1. InGaZnO4 (space group P2/m), Si on Ga's site next to a vacancy of In, with its cations ordered, on the In site with 6 O neighbours at a mean 2.19 Å, net spin 2 μB at charge 0 and 1 μB at charge -1: DFT-HSE06 (remark: one charge is never the lowest (negative U); the same atoms are lower as another defect; such values missed their lab check) effective vibrational quantum ħΩ at charge 0 along the generalized coordinate Q between charge states 0 and -1 28 meV, structural relaxation energy of the q = -1 state from the atomic positions of the q = 0 state 1.20 eV, dimensionless Huang–Rhys coupling constant S for the defect relaxing in charge state -1 from its charge 0 geometry 32, effective vibrational quantum ħΩ at charge -1 along the generalized coordinate Q between charge states 0 and -1 33 meV
2. zinc-blende ZnSe (space group F-43m), vacancy of Zn, net spin 0 μB at charge 0 and 1 μB at charge -1, in a metastable form at charge -1: DFT-r2SCAN (remark: the spin is unsure; one vibration describes it poorly; one charge would lose its carrier to a band; such values missed their lab check) effective vibrational quantum ħΩ at charge 0 along the generalized coordinate Q between charge states 0 and -1 21 meV, dimensionless Huang–Rhys coupling constant S for the defect relaxing in charge state -1 from its charge 0 geometry 93, effective vibrational quantum ħΩ at charge -1 along the generalized coordinate Q between charge states 0 and -1 22 meV
3. Ga1 N1, complex of magnesium incorporated on the gallium sublattice and a vacant gallium site, net spin 2 μB at charge +2 and 1 μB at charge +1: DFT-r2SCAN (remark: the same atoms are lower as another defect; one charge would lose its carrier to a band; such values missed their lab check) effective vibrational quantum ħΩ at charge +2 along the generalized coordinate Q between charge states +2 and +1 32 meV, structural relaxation energy of the q = +1 state from the atomic positions of the q = +2 state 0.45 eV, dimensionless Huang–Rhys coupling constant S for the defect relaxing in charge state +1 from its charge +2 geometry 12, effective vibrational quantum ħΩ at charge +1 along the generalized coordinate Q between charge states +2 and +1 30 meV, 0 K emission peak width (FWHM) for capture of a CBM electron by the +2 charge state 0.33 eV
4. sapphire (Al2O3), lithium incorporated on the aluminum sublattice, net spin 1 μB at charge +1 and 0 μB at charge 0: DFT-r2SCAN (remark: the spin is unsure; such values missed their lab check) effective vibrational quantum ħΩ at charge +1 along the generalized coordinate Q between charge states +1 and 0 46 meV, structural relaxation energy of the q = 0 state from the atomic positions of the q = +1 state 1.26 eV, dimensionless Huang–Rhys coupling constant S for the defect relaxing in charge state 0 from its charge +1 geometry 17, effective vibrational quantum ħΩ at charge 0 along the generalized coordinate Q between charge states +1 and 0 63 meV, 0 K emission peak width (FWHM) for capture of a CBM electron by the +1 charge state 0.80 eV
5. alpha-quartz SiO2, complex of aluminum incorporated on the silicon sublattice and carbon incorporated on the silicon sublattice, net spin 2 μB at charge +1 and 1 μB at charge 0: DFT-HSE06 (remark: such values missed their lab check) effective vibrational quantum ħΩ at charge +1 along the generalized coordinate Q between charge states +1 and 0 34 meV, structural relaxation energy of the q = 0 state from the atomic positions of the q = +1 state 1.33 eV, dimensionless Huang–Rhys coupling constant S for the defect relaxing in charge state 0 from its charge +1 geometry 25, effective vibrational quantum ħΩ at charge 0 along the generalized coordinate Q between charge states +1 and 0 46 meV, 0 K emission peak width (FWHM) for capture of a CBM electron by the +1 charge state 0.71 eV
6. monoclinic HfO2 (space group P21/c), Ba on Hf's site next to a vacancy of O, on the O site with 3 Hf neighbours at a mean 2.08 Å, net spin 0 μB at charge +2 and 1 μB at charge +1: DD-r²SCAN (remark: one charge is never the lowest (negative U); one vibration describes it poorly; such values missed their lab check) effective vibrational quantum ħΩ at charge +2 along the generalized coordinate Q between charge states +2 and +1 56 meV, dimensionless Huang–Rhys coupling constant S for the defect relaxing in charge state +1 from its charge +2 geometry 140, effective vibrational quantum ħΩ at charge +1 along the generalized coordinate Q between charge states +2 and +1 30 meV
7. β-Ga2O3 (space group C2/m), complex of lithium incorporated on the gallium sublattice and an interstitial hydrogen atom, on the Ga site with 4 O neighbours at a mean 1.84 Å, net spin 1 μB at charge 0 and 0 μB at charge -1: DFT-r2SCAN (remark: such values missed their lab check) effective vibrational quantum ħΩ at charge 0 along the generalized coordinate Q between charge states 0 and -1 33 meV, structural relaxation energy of the q = -1 state from the atomic positions of the q = 0 state 1.15 eV, dimensionless Huang–Rhys coupling constant S for the defect relaxing in charge state -1 from its charge 0 geometry 25, effective vibrational quantum ħΩ at charge -1 along the generalized coordinate Q between charge states 0 and -1 41 meV, 0 K emission peak width (FWHM) for capture of a CBM electron by the 0 charge state 0.61 eV
8. beta-Si3N4 (space group P63/m), interstitial O next to interstitial O, net spin 0 μB at charge 0 and 1 μB at charge -1, in a metastable form at charge 0: DFT-r2SCAN (remark: such values missed their lab check) effective vibrational quantum ħΩ at charge 0 along the generalized coordinate Q between charge states 0 and -1 45 meV, structural relaxation energy of the q = -1 state from the atomic positions of the q = 0 state 1.07 eV, dimensionless Huang–Rhys coupling constant S for the defect relaxing in charge state -1 from its charge 0 geometry 21, effective vibrational quantum ħΩ at charge -1 along the generalized coordinate Q between charge states 0 and -1 45 meV, 0 K emission peak width (FWHM) for capture of a CBM electron by the 0 charge state 0.58 eV
9. rutile TiO2 (space group P42/mnm), mercury incorporated on the titanium sublattice, net spin 1 μB at charge -1 and 0 μB at charge -2: DFT-r2SCAN (remark: one charge is never the lowest (negative U); depends on the cell's size; such values missed their lab check) effective vibrational quantum ħΩ at charge -1 along the generalized coordinate Q between charge states -1 and -2 33 meV, structural relaxation energy of the q = -2 state from the atomic positions of the q = -1 state 0.77 eV, dimensionless Huang–Rhys coupling constant S for the defect relaxing in charge state -2 from its charge -1 geometry 18, effective vibrational quantum ħΩ at charge -2 along the generalized coordinate Q between charge states -1 and -2 34 meV, 0 K emission peak width (FWHM) for capture of a CBM electron by the -1 charge state 0.48 eV
10. A-La2O3, oxygen interstitial, net spin 0 μB at charge +2 and 1 μB at charge +1, in a metastable form at charge +1: DFT-r2SCAN (remark: one charge is never the lowest (negative U); one vibration describes it poorly; such values missed their lab check) effective vibrational quantum ħΩ at charge +2 along the generalized coordinate Q between charge states +2 and +1 51 meV, effective vibrational quantum ħΩ at charge +1 along the generalized coordinate Q between charge states +2 and +1 23 meV
11. zinc-blende GaAs (space group F-43m), Au on Ga's site, net spin 3 μB at charge +1 and 2 μB at charge 0: DFT-r2SCAN (remark: the spin is unsure; one charge would lose its carrier to a band; such values missed their lab check) effective vibrational quantum ħΩ at charge +1 along the generalized coordinate Q between charge states +1 and 0 10 meV, structural relaxation energy of the q = 0 state from the atomic positions of the q = +1 state 0.12 eV, dimensionless Huang–Rhys coupling constant S for the defect relaxing in charge state 0 from its charge +1 geometry 9.8, effective vibrational quantum ħΩ at charge 0 along the generalized coordinate Q between charge states +1 and 0 11 meV, 0 K emission peak width (FWHM) for capture of a CBM electron by the +1 charge state 0.09 eV
12. sinoite (Si2N2O), boron incorporated on the silicon sublattice, net spin 1 μB at charge 0 and 0 μB at charge -1: DFT-r2SCAN (remark: such values missed their lab check) effective vibrational quantum ħΩ at charge 0 along the generalized coordinate Q between charge states 0 and -1 51 meV, structural relaxation energy of the q = -1 state from the atomic positions of the q = 0 state 0.60 eV, dimensionless Huang–Rhys coupling constant S for the defect relaxing in charge state -1 from its charge 0 geometry 7.3, effective vibrational quantum ħΩ at charge -1 along the generalized coordinate Q between charge states 0 and -1 66 meV, 0 K emission peak width (FWHM) for capture of a CBM electron by the 0 charge state 0.58 eV
13. bixbyite In2O3 (space group Ia-3), complex of nitrogen incorporated on the oxygen sublattice and a vacant indium site, on the In site with 6 O neighbours at a mean 2.19 Å, net spin 1 μB at charge +3 and 0 μB at charge +2: DFT-HSE06 (remark: it has rearranged away from the named sites; one charge is never the lowest (negative U); the same atoms are lower as another defect; such values missed their lab check) effective vibrational quantum ħΩ at charge +3 along the generalized coordinate Q between charge states +3 and +2 26 meV, structural relaxation energy of the q = +2 state from the atomic positions of the q = +3 state 1.09 eV, dimensionless Huang–Rhys coupling constant S for the defect relaxing in charge state +2 from its charge +3 geometry 32, effective vibrational quantum ħΩ at charge +2 along the generalized coordinate Q between charge states +3 and +2 30 meV, 0 K emission peak width (FWHM) for capture of a CBM electron by the +3 charge state 0.47 eV